* α-In<sub>2</sub>Se<sub>3</sub>-like monolayer Ga<sub>2</sub>S<sub>3</sub>, at -4% biaxial strain, in a form with sixfold metals and the middle anion centred (AbCaB), on the polar form's lattice: DFT-LDA (remark: not checked against measurements) relative energy with respect to the polar structure 152.52 meV per 5-atom cell
* a-HfO<sub>2</sub> surface after ligand exchange of 0.8 OH/nm² by Cl, starting from 6.7 OH/nm², reaction OH(surface) + 1/2 Cl2(g) → Cl(surface) + 1/2 O2(g) + 1/2 H2(g), lateral cell area of 1.20 nm²: HSE06//r2SCAN+rVV10 (remark: not checked against measurements; one patch of a glass that a learned potential made) mean reaction energy between zero coverage and this coverage 0.92 eV
* bilayer of WSSe (S-W-Se from the bottom) on MoSSe (Se-Mo-S from the bottom) in AbA BcB stacking, stacking listed bottom to top, anions in uppercase, layers strained to a common in-plane lattice constant: rev-vdW-DF2 (remark: not checked against measurements) potential step ΔV (upper minus lower vacuum) -55.7 mV, interlayer C-mode frequency (rigid-layer approximation) 18.4 cm^-1, ω<sub>LBM</sub> (rigid layers) 30.9 cm^-1
* diffusion of the Al vacancy along the metastable form of the coincidence interface of NiAl(110) with N-terminated wurtzite AlN(000-1), 8:11 supercell match, relative rotation 12.4°, with the strain (3.7% and -2.7%) applied to AlN: RPBE (remark: the same calculation in r2SCAN missed its lab check; an idealized interface; the clean interface may be only metastable) migration barrier E<sub>m</sub>, [001] direction 2.47 eV, migration barrier E<sub>m</sub>, [1-10] direction 2.36 eV, migration barrier along the easiest direction, referenced to bulk 0.71 eV, migration barrier in the easiest direction minus the bulk's, plus the segregation energy -0.74 eV
* native oxide of tungsten, modeled as amorphous WO<sub>3</sub> with 4.1 OH per nm², reaction O-H* + MoO2(acac)2 → O-MoO(OH)(acac)2* (MoO2(acac)2 = bis(acetylacetonato)dioxomolybdenum), surface cell area 1.46 nm², p = 10 Pa: transition-state theory on HSE06-D3(BJ)//r2SCAN+rVV10 (remark: r2SCAN+rVV10 missed its lab check on sticking probabilities; a lower path may exist; one patch of a glass that a learned potential made; with estimated vibrations) log10 of the first-order rate constant for reaction of the adsorbed species, in s⁻¹, at 250 °C 3.1
* amorphous ternary oxide containing gallium and zinc in a mole ratio of 1 to 5, O atom (bonded to 1 Ga and 2 Zn; 3.56 Å from the defect) at interstitial H (charge +1; as a hydroxyl; nearest metals Zn at 2.4 Å, Zn at 2.6 Å, Zn at 2.6 Å, Zn at 3.0 Å and Ga at 3.0 Å): LAK on r2SCAN geometries (remark: such values missed their lab check; a learned potential made the glass) C_Q(¹⁷O) 4.76 MHz
* gaseous GeH2(tBu), name: (tert-butyl)dihydridogermanium: ωB97X-D3(BJ) Hirshfeld partial charge on germanium 0.19 e, Hirshfeld atomic charge of each terminal H bound to the Ge centre -0.07 e, Hirshfeld charge on the tert-butyl group -0.05 e, Hirshfeld ρ<sub>s</sub>(Ge) 0.78, Hirshfeld spin population of each monatomic H ligand on the central Ge 0.05, Hirshfeld spin population on the tert-butyl ligand 0.12
* amorphous InGaZnO4 of low density (5.53 g/cm³), O atom (bonded to 3 In; 3.22 Å from the defect) at an O vacancy (charge 0; the missing O was bonded to 3 In and 1 Ga; nearest metals In at 1.5 Å, Ga at 1.8 Å, In at 2.6 Å, In at 2.7 Å and Ga at 3.2 Å): LAK on r2SCAN geometries (remark: such values missed their lab check; a learned potential made the glass; includes a lasting rearrangement of the glass) C_Q(¹⁷O) 2.73 MHz
* extra N atom at an interstitial site in an m-ZrO<sub>2</sub>(010) stack between TiN(001) electrodes, O-enriched by 5.5 per nm², 0.7 angstrom from the electrode's outer atomic plane at interface no. 1, 9.2×10¹³ per square centimetre: LAK (remark: one site in one model; includes a wider rearrangement of the stack; another form of the defect shifts it differently; only its sign was checked against measurements) electron barrier shift (positive for an increase in effective work function) 0.11 eV
* Si<sub>2</sub>H<sub>6</sub>* + Cl* → SiH<sub>3</sub>SiH<sub>2</sub>* + HCl* on Rh(111) (4.0 Cl/nm² precoverage), simulation cell of 1.01 nm² in the surface plane: harmonic transition-state theory on RPBE//rev-vdW-DF2 (remark: it may split as it lands; the path may rise further; only an estimate, as no saddle converged; further bonds break past the saddle) log10 of the forward rate constant in site⁻¹ s⁻¹ at 200 °C and unit coverages 12.1, log10 of the forward rate constant in site⁻¹ s⁻¹ at 300 °C and unit coverages 12.1, log10 of the forward rate constant in site⁻¹ s⁻¹ at 400 °C and unit coverages 12.1
* the gas-phase protolysis Ni(CH2CHCH2)2 + N2H4 → Ni(CH2CHCH2)(NH2NH) + CH3CHCH2: ωB97X-D3(BJ) Ni–C bond distance (reacting bond, first reactant) 1.97 Å, Mayer bond order of the reacting Ni-C bond in the first reactant 1.75, q(Ni) (Hirshfeld, reactant 1) 0.10 e, reacting H-N bond distance in reactant 2 1.02 Å, H–N Mayer bond order in the second reactant (reacting bond) 0.99
* O vacancy near the amorphous Al<sub>2</sub>O<sub>3</sub>/amorphous In<sub>3</sub>GaZn<sub>2</sub>O<sub>8</sub> interface, 4.2 Å from interface 1 in a-Al<sub>2</sub>O<sub>3</sub>, coordinated by 3 Al: HSE (remark: one site in one model; one charge is only metastable; not converged with the cell's size; a lower structure may be missing; this method missed its lab check) +2/+1 CTL referenced to the VBM of amorphous In<sub>3</sub>GaZn<sub>2</sub>O<sub>8</sub> 3.99 eV, E<sub>CBM</sub>(a-In<sub>3</sub>GaZn<sub>2</sub>O<sub>8</sub>) − ε(+2/+1) -1.73 eV, +2/+1 CTL referenced to the VBM of amorphous Al<sub>2</sub>O<sub>3</sub> 4.03 eV, E<sub>CBM</sub>(a-Al<sub>2</sub>O<sub>3</sub>) − ε(+2/+1) 1.41 eV, +2/0 CTL referenced to the VBM of amorphous In<sub>3</sub>GaZn<sub>2</sub>O<sub>8</sub> 3.83 eV, E<sub>CBM</sub>(a-In<sub>3</sub>GaZn<sub>2</sub>O<sub>8</sub>) − ε(+2/0) -1.57 eV
* gallium(III) phosphide (GaP), In dopant on a Ga site, neutral point defects, number density 1·10²⁰ cm⁻³: PBEsol (partly with r2SCAN force constants) + T-matrix and Boltzmann transport (remark: the same calculation in r2SCAN missed its lab check) mean phonon-defect scattering rate τ⁻¹ at 0.5 THz from the mass perturbation V<sub>M</sub> alone 0.0048 ns⁻¹, mean phonon-defect scattering rate τ⁻¹ at 1 THz from the mass perturbation V<sub>M</sub> alone 0.099 ns⁻¹, mean phonon-defect scattering rate τ⁻¹ at 1.5 THz from the mass perturbation V<sub>M</sub> alone 0.84 ns⁻¹, mean phonon-defect scattering rate τ⁻¹ at 2 THz from the mass perturbation V<sub>M</sub> alone 7.9 ns⁻¹, mean phonon-defect scattering rate τ⁻¹ at 3 THz from the mass perturbation V<sub>M</sub> alone 20 ns⁻¹
* clean Si(111)-2×2 with adatoms, band of the symmetric Si-H stretch of SiH2 bonded to C and Si (one mode per cell) at the reacting site after the step SiH3CH3(g) → SiH2CH3* + H* (at an adatom and the nearest rest atom (bare Si and bare Si)), lateral cell size 1.5 nm²: rev-vdW-DF2 (remark: the product may have lower forms) ω<sub>harm</sub> 2101 cm^-1
* tetragonal perovskite BTO, Rh dopant on a Ti site: HSE (remark: the perfect host is probably unstable at 0 K; less sure for a partly filled d or f shell; a charge may not be stable; the host's gap is unsure) (+/0) defect level above the top of the valence band 0.96 eV, (+/0) defect level below the bottom of the conduction band 2.41 eV, (0/-) defect level above the top of the valence band 1.07 eV, (0/-) defect level below the bottom of the conduction band 2.29 eV, (2-/3-) defect level above the top of the valence band 3.31 eV, (2-/3-) defect level below the bottom of the conduction band 0.06 eV
* PH<sub>3</sub> on the bare AlN(10-10) surface, molecular adsorption, coverage 1.08 nm⁻²: r2SCAN+rVV10 q<sub>ads</sub> (Bader, net) -0.03 e, vacuum energy level shift on adsorption -0.72 eV
* gallium(III) nitride (GaN), N self-interstitial paired with a B dopant on a Ga site, charge state +2, total spin 1/2, point group approx. Cs: HSE total spin-up minus spin-down population of the B atoms -0.01 electrons, total spin-up minus spin-down population of the Ga atoms 0.10 electrons, total spin-up minus spin-down population of the N atoms 0.91 electrons
* amorphous 3:1:2 indium-gallium-zinc oxide, O atom (bonded to 2 In and 1 Ga; 3.27 Å from the defect) at an O vacancy (charge +2; the missing O was bonded to 3 In and 1 Zn; nearest metals Zn at 1.9 Å, In at 1.9 Å, In at 2.6 Å, In at 2.9 Å and In at 3.0 Å): HSE06 on r2SCAN geometries (remark: such values missed their lab check; a learned potential made the glass) C_Q(¹⁷O) 3.90 MHz
* gas-phase protolysis Rh(CH2CHCHCH2)Cp + HCOOH → Rh(CH2CHCHCH2)(HCOO) + CpH: ωB97M-V//ωB97X-D3(BJ) (remark: this method missed its lab check on activation energies) activation enthalpy at 298 K relative to the separated reactants on the singlet surface 115.2 kJ/mol
* the reactant complex of the gas-phase ligand exchange CoCp2 + AlH3 → CoHCp + AlH2Cp, doublet: ωB97X-D3(BJ) molar entropy at 298 K and 1 bar referenced to the isolated reactants -142.6 J/(mol K), sum of Hirshfeld atomic charges Σq over the fragment from reactant 1 0.22 e, sum of atomic spin populations over the first reactant 1.00
* clean TiN(100) vs. a-SiO<sub>2</sub> with 4.1 OH/nm², initial uptake of RuO4 after the inhibitor pivalic acid (100 Pa; a full layer wherever it stays), precursor partial pressure 10 Pa: transition-state theory on r2SCAN+rVV10 (no better than guessing on published processes) (remark: this method missed its lab check on sticking probabilities; first steps on ideal surfaces, not a film's selectivity; one patch of a glass that a learned potential made; the limits are for a further step that takes 1 s or no time; the slab has a lower form; this approach missed its lab check on selectivity; uptake on TiN(100) is rough) lower bound on log10 of the TiN(100):SiO<sub>2</sub> uptake-rate ratio at 150 °C 7.0, upper bound of the log10 uptake-rate ratio of TiN(100) to SiO<sub>2</sub> at 150 °C 13.8
* gaseous In(OCH3)3: rev-vdW-DF2//r2SCAN+rVV10 (remark: only r2SCAN+rVV10 has a lab check's verdict) E<sub>dim</sub> per dimer (negative = bound) -1.99 eV
* bare Mo(110) versus bare amorphous Al2O3, initial uptake of MoO2Cl2 after the inhibitor (dimethylamino)trimethylsilane (100 Pa; a full layer wherever it stays), precursor partial pressure 10 Pa: transition-state theory on rev-vdW-DF2//r2SCAN+rVV10 (no better than guessing on published processes) (remark: this method missed its lab check on sticking probabilities; first steps on ideal surfaces, not a film's selectivity; one patch of a glass that a learned potential made; the limits are for a further step that takes 1 s or no time; this approach missed its lab check on selectivity; uptake on Mo(110) may be too high) lower limit of log10 of the uptake rate on Mo(110) over that on bare Al2O3 (250 °C) 4.1, lower limit of log10 of the uptake rate on Mo(110) over that on bare Al2O3 (400 °C) 4.5, upper limit of log10 of the uptake rate on Mo(110) over that on bare Al2O3 (250 °C) 10.1, upper limit of log10 of the uptake rate on Mo(110) over that on bare Al2O3 (400 °C) 12.1
* ScAl7N8 (Cm), O on N's site, an ordered alloy, on the 2a site with 3 Al + 1 Sc neighbours at a mean 1.92 Å: r²SCAN number of unpaired electrons per defect of charge +1 0.0, number of unpaired electrons per defect of charge 0 1
* Ti in place of one Ni atom in the top plane of the ferromagnetic Ni(100) surface: BEEF-vdW on rescaled rev-vdW-DF2 geometries (remark: the same calculation in rev-vdW-DF2 missed its lab check on pure metals) Ti-on-Ni substitutional formation energy E<sub>form</sub> with chemical potentials from the elemental solids (Ni ferromagnetic) -1.33 eV, energy of the impurity at this site relative to the same kind of site 5.2 Å deep (negative means more stable here) 0.13 eV
* hexagonal germania, As interstitial migration, path: the lowest for long-range travel along one line, charge +3: r²SCAN (remark: a rival form or path lies close; not checked against measurements) diffusion barrier at -1.5% volume change under isotropic (hydrostatic) strain 0.886 eV, diffusion barrier at +1.5% volume change under isotropic (hydrostatic) strain 0.935 eV, migration energy at -2% biaxial strain in the (001) plane 0.840 eV, migration energy at +2% biaxial strain in the (001) plane 0.953 eV, migration energy at -1% strain under uniaxial stress along [100], most favorable orientation 0.875 eV, migration energy at +1% strain under uniaxial stress along [100], most favorable orientation 0.912 eV
* vacant O site in amorphous In–Ga–Zn oxide (In:Ga:Zn = 4:1:1), model 2 (174 atoms/cell): HSE (remark: a learned potential made the glass; not checked against measurements; the highest saddle's energy is only estimated; corrected for the glass's own relaxation) minimax barrier for long-range diffusion starting at the lowest-energy site, charge state +2 1.53 eV
* atomic F adsorbed on the clean MgO(100) surface, coverage of 0.71 nm⁻²: r2SCAN+rVV10 shortest F(adsorbate)-Mg(surface) bond length 2.06 Å
* ZrN (Fm-3m), randomly placed H atoms on N sites, 2.9 per 100 lattice sites, or 6% of the N sites, atoms at rest, averaged over directions: LDA + Kubo-Greenwood on PBEsol geometries (remark: not checked against measurements) ρ<sub>res</sub> 31.6 μΩ·cm, ρ<sub>res</sub>/c (c = defect concentration) 11 μΩ cm per % of sites
* clean Cu(111), surface Cu atom (bonded to 9 Cu, and to Cl of the adsorbate; level with the adsorbate-free surface's top heavy atom; one of 9 alike) beside reacted AsCl3 (split into As (on Cu) and 3 × Cl (on Cu)), surface coverage 1.14 nm⁻²: r2SCAN on r2SCAN+rVV10 geometries (remark: other products may be lower) Bader charge on Cu in the ground state 0.14 e, net Bader charge of the core-ionized copper atom, core-hole charge included 0.64 e, full span of initial-state Cu 2p3/2 XPS shifts within the set of like atoms (highest − lowest) 0.17 eV
* scandium trialuminide (Al<sub>3</sub>Sc) (Pm-3m, No. 221), Fe impurity, chemical potentials bounded by the elemental phases or spontaneous vacancy formation, competing compounds not considered: PBEsol on r2SCAN geometries (remark: the same calculation in r2SCAN missed its lab check) activation energy for Al-vacancy-mediated diffusion at equilibrium under Al-rich conditions, referenced to the most stable site 3.23 eV, activation energy for Al-vacancy-mediated diffusion at equilibrium under Sc-rich conditions, referenced to the most stable site 2.60 eV
* gaseous Ir(allyl)2, name: bis(allyl)iridium: ωB97X-D3(BJ) minimum Ir–C distance between central atom and ligand 2.100 Å, longest Ir(center)–C(ligand) distance 2.144 Å, allyl-Ir-allyl angle 162 degrees